Crystal; Symmetry; Functional; Result; observed
orthorhombic Rb2SiAs2; Ibam; r²SCAN+rVV10; "D_calc 3.66 g cm⁻³; energy above the lowest-energy combination of other phases -93 meV/atom; cohesive energy per atom 3.10 eV atom⁻¹"; -
cubic Ni21Sn2B6; Fm-3m; DFT-r2SCAN; "D_calc 8.84 g cm⁻³; energy above the lowest-energy combination of other phases -25 meV/atom; cohesive energy per atom 5.11 eV atom⁻¹; electronic density of states at the Fermi level N(EF) 0.55 per eV per atom"; -
Ag2ZnSnTe4; I-4; r²SCAN+rVV10; "D_calc 5.97 g cm⁻³; energy above the lowest-energy combination of other phases 16 meV/atom; cohesive energy per atom 2.90 eV atom⁻¹"; -
monoclinic YAg3P2S8; C2/c; r²SCAN+rVV10; "D_calc 3.99 g cm⁻³; energy above the lowest-energy combination of other phases -2 meV/atom; cohesive energy per atom 3.93 eV atom⁻¹"; -
tetragonal SrMg2In2; I4/mmm; DFT-r2SCAN; "D_calc 4.34 g cm⁻³; energy above the lowest-energy combination of other phases -10 meV/atom; cohesive energy per atom 2.39 eV atom⁻¹; electronic density of states at the Fermi level N(EF) 0.51 per eV per atom"; -
PaFeSb2; P4/nmm; r²SCAN+rVV10; "D_calc 10.02 g cm⁻³; energy above the lowest-energy combination of other phases 59 meV/atom; cohesive energy per atom 4.76 eV atom⁻¹; electronic density of states at the Fermi level N(EF) 0.70 per eV per atom"; -
orthorhombic potassium trichlorocuprate(I); Pnma; DFT-r2SCAN; "D_calc 2.67 g cm⁻³; energy above the lowest-energy combination of other phases 2 meV/atom; cohesive energy per atom 3.28 eV atom⁻¹"; -
tetragonal ThSbTe; P4/nmm; r²SCAN+rVV10; "D_calc 8.94 g cm⁻³; energy above the lowest-energy combination of other phases -50 meV/atom; cohesive energy per atom 5.11 eV atom⁻¹; electronic density of states at the Fermi level N(EF) 0.41 per eV per atom"; -
rhombohedral calcium arsenide; R-3c; DFT-r2SCAN; "D_calc 2.89 g cm⁻³; energy above the lowest-energy combination of other phases 45 meV/atom; cohesive energy per atom 3.73 eV atom⁻¹"; Ca3As2 (phase not stated): density = 3.031 g/cm³ (298 K)
tetragonal HoPt2Si2; P4/nmm; DFT-r2SCAN; "D_calc 11.95 g cm⁻³; energy above the lowest-energy combination of other phases -58 meV/atom; electronic density of states at the Fermi level N(EF) 0.44 per eV per atom"; -
LuAl3C3; P63/mmc; r²SCAN+rVV10; "D_calc 5.75 g cm⁻³; energy above the lowest-energy combination of other phases -87 meV/atom; cohesive energy per atom 6.05 eV atom⁻¹"; -
tetragonal Ag8Au; I4/mmm; r²SCAN+rVV10; "D_calc 11.54 g cm⁻³; energy above the lowest-energy combination of other phases -1 meV/atom; cohesive energy per atom 3.27 eV atom⁻¹; electronic density of states at the Fermi level N(EF) 0.26 per eV per atom"; -